Compound  Space group  Theory  Atomic volume [A^3/atom]
hexagonal Zr5Sn3  P6_3/mcm, No. 193  r2SCAN  22.8